Sr2TaSnO6 (strontium tantalum tin oxide) (P4/mmm, tetragonal), under 10 GPa
functional: revPBE+SOC
DOS within ~0.2 eV of E_F: 0.238 states/eV per atom

TiTe2 (titanium telluride) (P6_3/mmc, hexagonal), lattice fixed to that of MoTe2
functional: r2SCAN+rVV10
DOS within ~0.2 eV of E_F: 0.451 states/eV per atom

η2-AlCu, +2.4% biaxial strain in (100), no Poisson relaxation
functional: DFT-PBE
DOS within ~0.2 eV of E_F: 0.228 states/eV per atom
mean in-plane normal stress in the tension-positive convention: 5.596 GPa

LuIn2Bi2As (lutetium indium bismuth arsenide) (P-6m2, hexagonal), under 1 GPa
functional: TPSS
DOS within ~0.2 eV of E_F: 0.053 states/eV per atom